Calculated properties

amorphous Si3N4 with surface densities of 4.3 NH2 and 4.3 NH per nm², reaction N-H* + Ru(EtCp)(NC4H4) → N-Ru(EtCp)* + pyrrole (Ru(EtCp)(NC4H4) = (ethylcyclopentadienyl)(pyrrolyl)ruthenium), in-plane cell area 1.16 nm², pressure of the gas 10 Pa | transition-state theory on rev-vdW-DF2//r²SCAN+rVV10 (remark: this method missed its lab check on sticking probabilities; its edge-sharing tetrahedra may be unusually reactive; one patch of a glass that a learned potential made; the slab has a lower form) | log10 of the reaction probability at 250 °C -9.0
amorphous HfO2 with 6.7 OH/nm², reaction O-H* + GaCl3 → O-GaCl2* + HCl at a full inhibitor layer of (dimethylamino)trimethylsilane (bound by SiMe3(NMe2) + H* → SiC3H9* + C2H7N; 2.5 per nm²), cell footprint 1.19 nm² | rev-vdW-DF2//r²SCAN+rVV10 (remark: not checked against measurements; one patch of a glass that a learned potential made) | reaction energy from the separated reactants to the separated products -0.36 eV
methylated amorphous SiO2 (a model of SiOCH), with 2.8 Si-CH3 and 1.4 OH per nm², HCl adsorbed on a full inhibitor layer of acetic acid (bound by AcOH + OH* → C2H3O2* + H2O; 0.7 per nm²), 1.45 nm² cell | optB88-vdW//r²SCAN+rVV10 (remark: r2SCAN+rVV10 missed its lab check on layers' densities and losses; one patch of a glass that a learned potential made; the slab may have a lower form) | adsorption energy for molecular (undissociated) adsorption, negative if favorable -0.42 eV
bare Cu(111), reaction Ru(tmm)(CO)3 → Ru(tmm)(CO)2* + CO* (Ru(tmm)(CO)3 = tricarbonyl(trimethylenemethane)ruthenium) at a full inhibitor layer of 1,2,4-triazole (bound by triazole → C2H2N3* + ½ H2; 5.4 per nm²), less one molecule per cell,, 1.48 nm² cell | r²SCAN+rVV10 (remark: not checked against measurements; a spectator ligand has slipped on or left its metal; from a constrained structure, not a true saddle; the inhibitors move aside, over an unknown barrier) | energy of the transition state with respect to the separated reactants 1.02 eV | reaction barrier from the adsorbed state 1.63 eV | ΔE‡ shift of the TS level by the inhibitor (inhibited − uninhibited, best site on each) 1.65 eV
clean TiN(100) surface, reaction [C4H9S]* + GaMe3 → Me* + [C4H9S]GaMe2 (GaMe3 = trimethylgallium) at a full inhibitor layer of butanethiol (bound by BuSH → C4H9S* + ½ H2; 5.6 per nm²), less one molecule per cell,, in-plane cell area 1.78 nm², pressure of the gas 10 Pa | transition-state theory on rev-vdW-DF2//r²SCAN+rVV10 (remark: not checked against measurements; from a constrained structure, not a true saddle; in the adsorbed product the ligand only bridges to the surface; the products lie above the transition state; the reference layer relaxed to a lower form; the separated products may be too high; the top may be a constrained point on the way into the layer; with estimated vibrations) | common logarithm of the net per-site reaction rate in s⁻¹ at 150 °C, competition from other reactions ignored -13.1 | common logarithm of the net per-site reaction rate in s⁻¹ at 250 °C, competition from other reactions ignored -9.5 | common logarithm of the net per-site reaction rate in s⁻¹ at 350 °C, competition from other reactions ignored -7.3
bare W(110), reaction Mo(cht)(CO)3 → C10H7MoO3* + H* (by C-H scission; Mo(cht)(CO)3 = tricarbonyl(cycloheptatriene)molybdenum) at a full inhibitor layer of pyridine (bound by pyridine → C5H4N* + ½ H2; 4.7 per nm²), 1.48 nm² cell, gas at 10 Pa | transition-state theory on rev-vdW-DF2//r²SCAN+rVV10 (remark: not checked against measurements; a product has no bond to the surface, and might desorb; the inhibitors move aside, over an unknown barrier; the reference layer relaxed to a lower form; with estimated vibrations) | common logarithm of the net per-site reaction rate in s⁻¹ at 150 °C, competition from other reactions ignored -31.6 | common logarithm of the net per-site reaction rate in s⁻¹ at 250 °C, competition from other reactions ignored -26.5 | common logarithm of the net per-site reaction rate in s⁻¹ at 350 °C, competition from other reactions ignored -23.0
bare Pt(111) slab, (2,4-dimethylpentadienyl)(ethylcyclopentadienyl)ruthenium adsorbed, cell footprint 1.07 nm² | transition-state theory on optB88-vdW//r²SCAN+rVV10 (remark: not checked against measurements; its electronic state is in doubt; the adsorbed molecule has a nearly broken bond) | Arrhenius E_des for intact molecular desorption at 250 °C 2.59 eV | log10 of the molecular desorption rate constant in s⁻¹ at 150 °C -10.7 | log10 of the molecular desorption rate constant in s⁻¹ at 250 °C -4.7 | log10 of the molecular desorption rate constant in s⁻¹ at 350 °C -0.7 | log10 of the molecular desorption rate constant in s⁻¹ at 450 °C 2.1
amorphous WO3 with 4.1 OH per nm² (a model of tungsten's native oxide), reaction C5H13O3Si* + H2 → C5H14O3Si + H* at a full inhibitor layer of trimethoxy(propyl)silane (bound by Si(nPr)(OMe)3 + H* → SiC5H13O2* + CH4O; 2.0 per nm²), 1.46 nm² cell | r²SCAN+rVV10 (remark: this method missed its lab check on layers' densities and losses; one patch of a glass that a learned potential made; the reference surface relaxed to a lower form) | energy of the transition state with respect to the separated reactants 2.03 eV | ΔE_r for forming the adsorbed products from the non-interacting reactants 1.41 eV | reaction energy from the separated reactants to the separated products 2.27 eV | energy cost of desorbing the volatile by-product 0.86 eV
amorphous Al2O3 with 7.2 OH/nm², WOCl4 adsorbed on a full inhibitor layer of aniline (bound by aniline + OH* → C6H6N* + H2O; 4.5 per nm²), less one molecule per cell,, cell footprint 1.11 nm² | transition-state theory on r²SCAN+rVV10 (remark: not checked against measurements; one patch of a glass that a learned potential made; the slab has a lower form; with estimated vibrations) | Arrhenius E_des for intact molecular desorption at 400 °C 0.69 eV | lg(A/s⁻¹) for desorption of the undissociated molecule, T = 400 °C 17.6 | log10 of the molecular desorption rate constant in s⁻¹ at 250 °C 10.9 | log10 of the molecular desorption rate constant in s⁻¹ at 400 °C 12.4
bare Mo(110) slab, reaction [C5H4N]* + MoO2Cl2 → Cl* + [C5H4N]MoO2Cl* at a full inhibitor layer of pyridine (bound by pyridine → C5H4N* + ½ H2; 4.6 per nm²), in-plane cell area 1.54 nm², pressure of the gas 10 Pa | transition-state theory on rev-vdW-DF2//r²SCAN+rVV10 (remark: not checked against measurements; from a constrained structure, not a true saddle; the adsorbed precursor is ionized, so this holds only at about one per cell; the product can fall back, so it assumes a further step that takes 1 s; with estimated vibrations) | common logarithm of the net per-site reaction rate in s⁻¹ at 250 °C, competition from other reactions ignored -12.4 | common logarithm of the net per-site reaction rate in s⁻¹ at 400 °C, competition from other reactions ignored -12.8 | common logarithm of the net per-site reaction rate in s⁻¹ at 550 °C, competition from other reactions ignored -13.1
bare Ru(10-10) slab, reaction Hf(NMe2)4 → Hf(NMe2)3* + NMe2* (Hf(NMe2)4 = tetrakis(dimethylamido)hafnium) at a full inhibitor layer of (dimethylamino)trimethylsilane (bound by SiMe3(NMe2) → SiC5H14N* + ½ H2; 2.2 per nm²), cell footprint 0.92 nm² | rev-vdW-DF2//r²SCAN+rVV10 (remark: not checked against measurements; an unconfirmed saddle; its electronic state is in doubt; r2SCAN+rVV10's magnetism here may be an artefact; the inhibitors move aside, over an unknown barrier) | energy of the transition state with respect to the separated reactants 1.39 eV | ΔE‡ shift of the TS level by the inhibitor (inhibited − uninhibited, best site on each) 4.88 eV
Ru(0001) surface covered by disordered RuO2 with 3.8 OH/nm² (Ru native-oxide model), reaction O-H* + RuCp2 → O-Ru(C5H5)* + CpH (RuCp2 = bis(cyclopentadienyl)ruthenium), in-plane cell area 1.57 nm², pressure of the gas 10 Pa | transition-state theory on r²SCAN+rVV10 (remark: not checked against measurements; one patch of a glass that a learned potential made) | Arrhenius activation energy for product desorption into the gas phase at 250 °C 1.34 eV | log10 of the attempt frequency for desorption of the volatile product in s⁻¹ at 250 °C 18.7 | log10 k in s⁻¹ for the product desorption step at 250 °C 5.7
amorphous Ta2O5 with 4.7 OH/nm², reaction Ru(cymene)(chd) → Ru(cymene)* + chd (Ru(cymene)(chd) = (1,3-cyclohexadiene)(p-cymene)ruthenium), in-plane cell area 1.27 nm², pressure of the gas 10 Pa | transition-state theory on HSE06-D3(BJ)//r²SCAN+rVV10 (remark: r2SCAN+rVV10 missed its lab check on sticking probabilities; a lower path may exist; its electronic state is in doubt; one patch of a glass that a learned potential made; the slab has a lower form; with estimated vibrations) | common logarithm of the net per-site reaction rate in s⁻¹ at 150 °C, competition from other reactions ignored -23.3 | common logarithm of the net per-site reaction rate in s⁻¹ at 250 °C, competition from other reactions ignored -16.2 | common logarithm of the net per-site reaction rate in s⁻¹ at 350 °C, competition from other reactions ignored -13.2 | common logarithm of the net per-site reaction rate in s⁻¹ at 450 °C, competition from other reactions ignored -11.6
bare Co(0001) slab, reaction C6H9* + H2O → hexyne + OH* at a full inhibitor layer of 3-hexyne (bound by hexyne → C6H9* + ½ H2; 3.4 per nm²), in-plane cell area 1.47 nm², pressure of the gas 10 Pa | transition-state theory on optB88-vdW//r²SCAN+rVV10 (remark: r2SCAN+rVV10 missed its lab check on layers' densities and losses) | Arrhenius activation energy for product desorption into the gas phase at 250 °C 1.23 eV | log10 k in s⁻¹ for the product desorption step at 250 °C 8.8
bare Rh(111), reaction MoO2Cl2 → MoOCl2* + O* at a full inhibitor layer of butanethiol (bound by BuSH → C4H9S* + ½ H2; 7.0 per nm²), 0.99 nm² cell, gas at 10 Pa | transition-state theory on r²SCAN+rVV10 (remark: not checked against measurements; an inhibitor lifts off the surface, over an unknown barrier; from a constrained structure, not a true saddle; includes a rearrangement of the surface; r2SCAN+rVV10's magnetism here may be an artefact; the inhibitors move aside, over an unknown barrier; with estimated vibrations) | log₁₀ of the Arrhenius prefactor for the surface reaction starting from the adsorbed state, in s⁻¹, at 400 °C 12.6 | log10[k(400 °C)/s⁻¹] for the adsorbed precursor state reacting -26.5
OH-terminated hexagonal La2O3(0001) at a coverage of 10.0 OH nm⁻², reaction HfCl4 → HfCl3* + Cl* at a full inhibitor layer of butanethiol (bound by BuSH + OH* → C4H9S* + H2O; 5.8 per nm²), cell footprint 1.20 nm² | r²SCAN+rVV10 (remark: an unconfirmed saddle; the inhibitors move aside, over an unknown barrier; the slab has a lower form; the surface has many forms, and lower ones may exist) | Bader charge on the reacting La atom in the transition state 2.11 e | Bader charge on the reacting O atom in the transition state -1.34 e | Bader charge on the reacting Hf atom in the transition state 2.38 e | Bader charge on the reacting Cl atom in the transition state -0.72 e
Si0.5Ge0.5(100)-(2×1), with one H on each dimer atom, reaction Ge-H* + MoCl5 → Ge-Cl* + MoHCl4, 1.22 nm² cell | HSE06-D3(BJ)//r²SCAN+rVV10 with a ωB97M-V cluster correction (remark: not checked against measurements; one random arrangement of the alloy) | ΔE_r for forming the adsorbed products from the non-interacting reactants -1.13 eV | reaction energy from the separated reactants to the separated products -0.32 eV | energy cost of desorbing the volatile by-product 0.82 eV
amorphous TiO2 with 4.1 OH per nm², carrying the product of O-H* + Ru(acac)3 → O-Ru(acac)2* + Hacac, reaction Ru(acac)2* + H2 → RuH(acac)* + Hacac, cell footprint 1.46 nm² | rev-vdW-DF2//r²SCAN+rVV10 (remark: not checked against measurements; one patch of a glass that a learned potential made; the precursor's own reaction is doubtful) | ΔE_r for forming the adsorbed products from the non-interacting reactants 0.89 eV | reaction energy from the separated reactants to the separated products 1.16 eV | energy cost of desorbing the volatile by-product 0.27 eV
hydroxylated wurtzite ZnO(0001), with 5.6 bridging OH per nm², tricarbonyl(2,3-dimethylbutadiene)ruthenium adsorbed, 1.08 nm² cell, gas at 10 Pa | transition-state theory on rev-vdW-DF2//r²SCAN+rVV10 (remark: not checked against measurements; a lower, reacted state exists; the polar slab has an unscreened field) | log10 θ_mol,eq (fractional, non-reactive) at 250 °C -8.9
NH2/H-terminated Si(100)-(2×1) (one of each per dimer, all NH2 on the same side of the dimer row), reaction MoCl5 → MoCl5* (in which the surface's Si-Si bond parts), cell footprint 1.18 nm² | rev-vdW-DF2//r²SCAN+rVV10 (remark: not checked against measurements; other bonds change too) | ΔE_r for forming the adsorbed products from the non-interacting reactants -1.00 eV
amorphous MoO3 with 4.1 OH per nm² (a model of molybdenum's native oxide), reaction O-H* + HfCl4 → O-HfCl3* + HCl at a full inhibitor layer of bis(dimethylamino)dimethylsilane (bound by SiMe2(NMe2)2 + H* → SiC4H12N* + C2H7N; 2.0 per nm²), less one molecule per cell,, 1.46 nm² cell | HSE06-D3(BJ)//r²SCAN+rVV10 (remark: not checked against measurements; one patch of a glass that a learned potential made) | ΔE_r for forming the adsorbed products from the non-interacting reactants -0.70 eV | reaction energy from the separated reactants to the separated products -0.36 eV
amorphous InGaZnO4 with 6.9 OH/nm², reaction O-H* + Hf(NEtMe)4 → O-Hf(NEtMe)3* + HNEtMe (Hf(NEtMe)4 = tetrakis(ethylmethylamido)hafnium), cell footprint 2.33 nm² | rev-vdW-DF2//r²SCAN+rVV10 (remark: r2SCAN+rVV10 missed its lab check on barriers; one patch of a glass that a learned potential made; other bonds change too; the slab has a lower form) | energy of the transition state with respect to the separated reactants -2.18 eV
bare c-TaN(100) (distorted), reaction C4H10O3P* + H2O → BuPO3H2 + OH* at a full inhibitor layer of butylphosphonic acid (bound by BuPO3H2 → PC4H10O3* + ½ H2; 5.2 per nm²), in-plane cell area 1.54 nm², pressure of the gas 10 Pa | transition-state theory on r²SCAN+rVV10 (remark: this method missed its lab check on layers' densities and losses; a structure isn't fully relaxed; other bonds change too; the ideal slab's distortion is peculiar to this cell; the reference surface relaxed to a lower form) | common logarithm of the net per-site reaction rate in s⁻¹ at 150 °C, competition from other reactions ignored -20.9 | common logarithm of the net per-site reaction rate in s⁻¹ at 250 °C, competition from other reactions ignored -15.1 | common logarithm of the net per-site reaction rate in s⁻¹ at 350 °C, competition from other reactions ignored -11.1 | common logarithm of the net per-site reaction rate in s⁻¹ at 450 °C, competition from other reactions ignored -8.2
bare NiSi(010), in the setting Pnma, whose b is the shortest axis, reaction Ru(dmbd)(CO)3 → Ru(dmbd)(CO)2* + CO* (Ru(dmbd)(CO)3 = tricarbonyl(2,3-dimethylbutadiene)ruthenium), 1.13 nm² cell | r²SCAN+rVV10 (remark: not checked against measurements; the slab has a lower form) | ΔE_r for forming the adsorbed products from the non-interacting reactants -2.39 eV